Calculations on CsLiSe in Cmcm with HSE06 yield a formation energy from the elements of -1.15 eV/atom. Calculations on Mn2Rh3Bi in P-3m1 with vdW-DF-C09 yield a formation energy from the elements of 0.01 eV/atom. With PBEsol, we obtain for CsTlAg2Br4 in I222 a formation energy from the elements of -0.87 eV/atom. With HSE06, we obtain for Cu5AgSe in P4/mmm a formation energy from the elements of 0.02 eV/atom. With RPA@r2SCAN, we obtain for PdAgZnAl in F-43m a formation energy from the elements of -0.41 eV/atom. Calculations on ordered Al0.6In0.4N in Immm with rSCAN (remark: doubtful: it includes the strain energy of another functional's geometry) yield a formation energy from the elements of -0.66 eV/atom. Calculations on ordered Sn0.5Ge0.5O2 in I-4m2 with RPA@r2SCAN yield a formation energy from the elements of -1.76 eV/atom. With HSE06, we obtain for Cr2N in P42/mnm a formation energy from the elements of 0.48 eV/atom. As measured, Cr2N (hexagonal, P-31m) has a formation enthalpy of -125.5 kJ/mol (298 K). With r2SCAN, we obtain for CuGeF6 in P3 a formation energy from the elements of -2.24 eV/atom. Calculations on As3S3O2 in I4/mmm with rev-vdW-DF2 yield a formation energy from the elements of -0.48 eV/atom. Calculations on Zr4TiMoN6 in Amm2 with r2SCAN yield a formation energy from the elements of -1.63 eV/atom. Calculations on LiBa2AuAs2 in P-6m2 with PBEsol yield a formation energy from the elements of -0.98 eV/atom. Calculations on Cu2HgHfS3Se in Cm with r2SCAN yield a formation energy from the elements of -0.73 eV/atom. With SevenNet-l3i5 (machine-learned potential), we obtain for CaBi2TiO6 in P-6m2 a formation energy from the elements of -1.93 eV/atom. Calculations on Co3NiSe4S4 in C2/m with MS-PBEl (remark: doubtful: it includes the strain energy of another functional's geometry) yield a formation energy from the elements of -0.27 eV/atom. Calculations on MgCd3S2Se2 in R3m with HSE06 yield a formation energy from the elements of -0.92 eV/atom. With MACE-MPA-0 (machine-learned potential), we obtain for Ag4CuCl5 in R3m a formation energy from the elements of -0.53 eV/atom. Calculations on Sr2PtCd in R3m with r2SCAN+SOC (remark: doubtful: it includes the strain energy of another functional's geometry) yield a formation energy from the elements of -0.53 eV/atom. Calculations on Ba5SnS6 in C2/m with r2SCAN yield a formation energy from the elements of -2.07 eV/atom. With SevenNet-0 (machine-learned potential), we obtain for TiFeCoSi in P4222 a formation energy from the elements of -0.58 eV/atom. With PBEsol, we obtain for Mn4Co8Pb3Si in R-3m a formation energy from the elements of 0.10 eV/atom. With rSCAN, we obtain for ZrAgZn2 in Fm-3m a formation energy from the elements of -0.18 eV/atom. With r2SCAN-L, we obtain for TaHf2S4Se2 in P3m1 (remark: doubtful: it includes the strain energy of another functional's geometry) a formation energy from the elements of -1.31 eV/atom. With r2SCAN, we obtain for ZrAuSn in Pnma a formation energy from the elements of -0.49 eV/atom.